{"formula": "F-covered Au(100) at a coverage of 23.8 F atoms/nm², starting from the clean surface", "case": "removal of one surface atom as AuF3(g), 1.34 nm² cell", "xc": "r2SCAN+rVV10", "remark": "not checked against measurements; a rebuilt layer, which a real surface needn't reach; an upper bound", "energy of removal at the most favourable site found, using surface ligands where any are needed [eV]": 2.84}
{"formula": "corundum (aluminum oxide)", "case": "Zn-Ge pair (Zn_{Al}–Ge_{Al}), charge +1, spin 1/2, about C1 symmetry, nucleus: O with 3 Al at 1.86 to 1.96 Å and 1 Zn at 2.08 Å, with the most spin", "xc": "HSE06", "oxygen-17 hyperfine interaction tensor eigenvalue closest to zero [MHz]": 8.12, "¹⁷O principal hyperfine coupling constant (middle by magnitude) [MHz]": 8.21, "largest-magnitude principal value of the ¹⁷O hyperfine tensor [MHz]": -98.1, "core-polarization contribution to the ¹⁷O isotropic hyperfine coupling constant [MHz]": 29.7}
{"formula": "Ge dangling bond (backed by two Si and one Ge) with added OH near the interface of SiO2 on relaxed Si0.25Ge0.75(001)", "case": "1.4 Å into the Si0.25Ge0.75 from interface 1", "xc": "HSE06", "remark": "one site in one model; its depth differs with its charge", "total spin moment in charge state 0 [Bohr magnetons]": 0.00}
{"formula": "transition state of the gas-phase protolysis Ti(CH3)2Cp2 + HCOOH → Ti(HCOO)(CH3)Cp2 + CH4", "case": "singlet path", "xc": "ωB97X-D3(BJ)", "incipient H–C bond distance [Å]": 1.32, "MBO(H···C) for the bond being formed": 0.51}
{"formula": "amorphous Ga-Zn oxide (Ga:Zn = 1:1)", "case": "O atom (of a hydroxyl; neighbours Zn at 1.99 Å (which has 4 O), Zn at 2.01 Å (4 O), Zn at 2.04 Å (4 O); H at 1.028 Å; 1.03 Å from the defect) at interstitial H (charge -1; as a hydroxyl; nearest metals Zn at 2.2 Å, Zn at 2.3 Å, Zn at 2.4 Å, Zn at 2.5 Å and Zn at 2.8 Å)", "xc": "LAK ΔSCF on r2SCAN geometries", "remark": "a learned potential made the glass; metals trap two of the electrons; includes a lasting rearrangement of the glass; without the cell's charged background, about 0.2 eV higher per unit of positive charge", "oxygen 1s core-level binding energy minus its mean value in the film without defects [eV]": 1.32}
{"formula": "hydroxylated monoclinic HfO2(-111) with terminal and bridging OH densities of 2.3 and 2.3 nm⁻² respectively", "case": "band of the Hf-O stretch of OH bonded to two Hf (one mode per cell) at the reacting site after the step O-H* + MoOCl4 → O-MoOCl3* + HCl, 1.3 nm² cell", "xc": "GGA-PBEsol", "remark": "not checked against measurements; other bonds also changed, which the equation doesn't show; the product may have lower forms; less sure, as it couples to atoms that were held", "infrared band strength per cell for out-of-plane polarisation [km/mol]": 12}
{"formula": "aqueous cleavage of the Ge-Si bond of Ge(OH)2-Si on an edge of a ten-atom cage cut from silicon and capped with H, as on a (100) face, with Si elsewhere (a cluster model of SiGe) by OH⁻", "case": "3 further explicit waters, etchant at 1 mol/L, associative path", "xc": "PBE0-D3(BJ)/SMD//B3LYP-D4", "remark": "this method missed its lab check; the change with temperature is unreliable; ωB97M-V's barriers for Ge and SiGe are far above those from measured etch rates", "log10(k_Eyring/s⁻¹) per bond at 80 °C with 1 mol/L etchant": 1.3}
{"formula": "bare Rh(111)", "case": "band of the bend of CH bonded to two C and Co (the 2nd highest in wavenumber of 6 such; one mode per cell) at the reacting site after the step CoCp(CO)2 → Co(C5H5)(CO)* + CO*, 1.0 nm² cell", "xc": "GGA-PBEsol", "remark": "not checked against measurements; the product may have lower forms", "infrared band strength per cell for out-of-plane polarisation [km/mol]": 0.0}
{"formula": "α-cristobalite SiO2(101) with 4.9 single silanols per nm², after adding 2.5 HF per nm²", "case": "one impact of a neutral 25 eV Ar atom, incident along the normal, on a line that passes 1.30 Å from O 1.1 Å below the top and 0.26 Å from Si 2.1 Å below the top, slab at 0 K", "xc": "r2SCAN molecular dynamics", "remark": "one trajectory, not a mean", "max. recoil energy (target O atoms) [eV]": 4.36, "max. recoil energy (target H atoms) [eV]": 0.18, "max. recoil energy (target F atoms) [eV]": 0.76}
{"formula": "aluminum nitride", "case": "Hf-C pair (Hf_{Al}–C_{N}), in its lowest form at each charge", "xc": "HSE06", "remark": "not checked against measurements", "Fermi level above EV at which the stable charge state changes between 0 and -1, for a hydrostatic volume change of -1.5% [eV]": 5.621, "(0/-1) charge transition level above the VBM at -2% biaxial strain in the (001) plane [eV]": 5.760, "thermodynamic transition level (0/-1) relative to the valence band maximum, uniaxial stress along [100] giving -1% strain, energetically preferred orientation [eV]": 5.610, "thermodynamic transition level (0/-1) relative to the valence band maximum, uniaxial stress along [100] giving +1% strain, energetically preferred orientation [eV]": 5.529}
{"formula": "clean GaN(10-10)", "case": "reaction Zn(C2H5)2(g) → ZnC2H5* + C2H5* (dissociative adsorption; ZnC2H5 goes to the N atom and C2H5 to the Ga atom) at two top atoms that face each other across a trough (bare Ga and bare N), 1.32 nm² cell", "xc": "rev-vdW-DF2//r2SCAN+rVV10", "remark": "not checked against measurements", "reaction energy with the separated reactants as the zero of energy, to the product [eV]": -1.89}
{"formula": "I elimination from adsorbed SiH2I2 to adsorbed SiH2I on Si-terminated NbSi2(10-12) already carrying 5.2 I/nm²", "case": "1.53 nm² cell", "xc": "harmonic transition-state theory on RPBE//rev-vdW-DF2", "remark": "the surface itself rearranges; a lower path, on which other bonds change too, may exist; the reactant is unbound in this method, so this means little", "log10 kf(200 °C) in s⁻¹": -3.6, "log10 kf(300 °C) in s⁻¹": -0.8, "log10 kf(400 °C) in s⁻¹": 1.1}
{"formula": "wurtzite AlN with Li on 8.33% of the cation sites and Ta on 8.33% of the cation sites", "case": "stress-free, one quasi-random Al40Li4Ta4N48 cell, uniform polarization reversal through the layered hexagonal structure", "xc": "LDA", "remark": "not checked against measurements", "polarization reversal barrier [meV per formula unit]": 49.8, "energy offset of the reversed-polarization state from the starting state, without dopant migration [meV per formula unit]": -8.4, "c-axis spontaneous polarization, half the polarization change on switching [μC/cm2]": 118.8}
{"formula": "SiH2I2 adsorbed on hydroxylated β-Ga2O3(010), with 5.8 terminal OH and 5.8 bridging OH per nm²", "case": "coverage 0.73 per nm², intact", "xc": "r2SCAN+rVV10", "remark": "at best metastable, as a reacted form is lower in r2SCAN+rVV10", "surface preparation energy (distortion to the adsorption geometry) [eV]": 0.02, "ΔE_def of the adsorbate [eV]": 0.01, "interaction energy (E_int) of the distorted fragments, adsorbate and surface [eV]": -0.72, "nonlocal vdW term of the adsorption energy [eV]": -0.39, "ΔZPE_ads [eV]": 0.02, "ω_max of the adsorbate (harmonic) [cm⁻¹]": 2292}
{"formula": "4H-silicon carbide", "case": "F-Be pair (F_{C}–Be_{Si}), 4H polytype, charge 0, spin 1/2, on the hexagonal site of Si and the quasi-cubic site of C, about C1 symmetry, nucleus: C with 4 Si at 1.88 to 1.89 Å, 4.6 Å from the atom with the most spin", "xc": "r2SCAN on HSE06 geometries", "remark": "this charge is never the stable one", "local spin population from Voronoi analysis [electrons]": 0.015}
{"formula": "amorphous In-Ga-Zn-O (In:Ga:Zn = 2:1:2)", "case": "O atom (bonded to 2 In and 2 Zn; 2.80 Å from the defect) at an O vacancy with one H 3.5 Å away (charge -1; as H on metal; the missing O was bonded to 2 In and 1 Zn; the metals nearest to the vacant site are In at 1.6 Å, Zn at 1.7 Å, Zn at 1.8 Å, In at 3.6 Å and Zn at 4.0 Å)", "xc": "LAK on r2SCAN geometries", "remark": "such values missed their lab check; a learned potential made the glass; metals trap two of the electrons, and in HSE06 such forms are almost never as stable as charge +1", "¹⁷O quadrupole coupling C_Q (eQV_zz/h) [MHz]": -1.31}